Calculated properties

Q: What does HSE06-D3(BJ)//r2SCAN+rVV10 give for the reaction Ga-O-H* + ZnEt2 → Ga-O-ZnEt* + C2H6 (next cycle's ligand exchange; following O-H* + GaMe3 → O-GaMe2* + CH4 and then O-GaMe2* + H2O → O-GaMe(OH)* + CH4 and then O-GaMe(OH)* + H2O → O-Ga(OH)2* + CH4; the grafted Ga is bonded to one O and one OH of the surface) on α-cristobalite SiO2(101) with 4.9 single silanols per nm² (1.63 nm² cell) (remark: not checked against measurements; the starting surface has a lower form)?
A: The adsorption energy before reaction (negative if bound) is -0.79 eV, the reaction energy (from the separated reactants to the separated products) is -1.29 eV, the reaction energy (from the separated reactants to the adsorbed products, before desorption) is -1.60 eV and the desorption energy of the gaseous product is 0.31 eV.

Task: estimate the LDA result for rock salt-type AlN:Be,Si (8.33% Be, 8.33% Si, relative to all cations) (unstressed, disorder represented by a single Al40Be4Si4N48 quasirandom cell) (remark: the same calculation in r2SCAN+rVV10 missed its lab check).
Answer: energy relative to the wurtzite phase 257.5 meV per formula unit

Q: What does HSE06 give for S on O's site in HfZrO4 (P21) (an ordered alloy, on the 2a site with 2 Zr + 1 Hf + 1 O neighbours at a mean 2.21 Å) (remark: a further charge may be stable; a charge may not be stable)?
A: The highest stable charge is 6 e.

Q: What does TASK on r2SCAN geometries give for SiGe (space group F-43m) doped with 7.3×10²⁰ cm⁻³ Cd occupying 3.12% of the Ge sublattice (chemically ordered alloy, periodic neutral impurities, r2SCAN lattice of the undoped host, spin-orbit coupling neglected) (remark: not checked against measurements)?
A: The energy of the conduction valley at L relative to the band edge (undoped host) is 0.541 eV and the change on doping in the energy of the conduction valley at L relative to the band edge is 0.013 eV.

Task: estimate the TASK result for In on Al's site near the interface of Al2O3 on As-terminated In0.5Ga0.5As(001) (5.1 Å into the amorphous Al2O3 from interface 1, the upper As-terminated (001) face of In0.5Ga0.5As against Al2O3, at a site bonded to 5 O) (remark: one site in one model; one charge is only metastable; the glass itself may hold the carrier; includes a wider rearrangement of the stack; not converged with the cell's size; the same calculation in HSE06 missed its lab check).
Answer: transition level above valence band of In0.5Ga0.5As (0/-1) 1.43 eV

Q: What does r²SCAN give for the (N_O + Y_Zr) complex in m-zirconium oxide (most stable configuration of each charge state) (remark: the supercell may bias an open shell's anisotropy; not checked against measurements)?
A: The lowest principal value of the elastic dipole (positive if it expands the crystal) (charge +1, Fermi level at the valence band top) is 7.2 eV, the middle principal value of the elastic dipole (positive if it expands the crystal) (charge +1, Fermi level at the valence band top) is 11.8 eV and the highest principal value of the elastic dipole (positive if it expands the crystal) (charge +1, Fermi level at the valence band top) is 16.8 eV.

Q: What does rev-vdW-DF2 give for the band of the scissor of NH2 bonded to Al (mixed with the scissor of NH2 bonded to Hf; 4 modes per cell) at the reacting site before the step N-H* + N-Hf(NH2)3* → (N)2Hf(NH2)2* + NH3 (earlier: HfCl4 binds at N-H and loses Cl as HCl, then NH3 replaces the grafted group's Cl with NH2, releasing HCl (three times)) on AlN(10-10), with one NH2 on each top Al and one H on each top N (0.9 nm² cell) (remark: not checked against measurements)?
A: The infrared intensity (per cell, field normal to the surface) is 40 km/mol.

Task: estimate the B3LYP-D4/C-PCM result for the first transition state in the aqueous oxidation of the Si-H bond of Si(OH)3-H by H2SO5 (3 further explicit waters, etchant at 1 mol/L, its parts already together, multistep oxidation; at this point: Si-O forms and 2 H transfers).
Answer: Si-H distance (bond to the leaving group) 1.463 Å, magnitude of the imaginary frequency 64 cm-1, Si-O distance (forming bond) 2.383 Å and angle between the forming bond and the bond to the leaving group 75 degrees

Task: estimate the r2SCAN ΔSCF on HSE06 geometries result for an O atom (bonded to 2 Si at 1.61 to 1.65 Å with an angle of 153°; 3.2 Å from the defect's centre; 0.4 Å into the amorphous SiO2 from the interface) at interstitial O (charge 0; 0.3 Å into the Si from the interface) in a stack of SiO2 on Si(110) (remark: atoms' shifts narrowly missed their lab check; one small model of the interface).
Answer: core-level O 1s binding-energy shift (relative to the same atom without the defect) -0.01 eV

Q: What does HSE06 on r2SCAN geometries give for an O atom (bonded to 1 In and 2 Ga at 1.84 to 2.10 Å) in amorphous InGaO_x (In/Ga = 2/1) (pristine, quenched model 3) (remark: such values missed their lab check; a learned potential made the glass)?
A: The quadrupole coupling C_Q of ¹⁷O is 4.78 MHz.

Task: estimate the r2SCAN+rVV10 on rescaled rev-vdW-DF2 geometries result for a single H_Rh defect on a site 4.5 Å under the stepped (211) surface of Rh (H displaced to one side of the vacant site, energy includes forming the vacancy) (remark: the same calculation in rev-vdW-DF2 missed its lab check on pure metals; the slab may have a lower magnetic state).
Answer: substitution energy (H taken from gaseous ½ H2, Rh returned to solid Rh) 1.78 eV

Q: What does r2SCAN + T-matrix and Boltzmann transport give for Ru on Al's site in zinc-blende AlP (F-43m) (charge +1, no free-carrier scattering, 1e20 defects/cm³) (remark: this method missed its lab check on dopants that give free carriers; the defect's scattering is probably a little low)?
A: The lattice thermal conductivity at 300 K (with only the defect's force-constant change) is 88.6 W/(m K).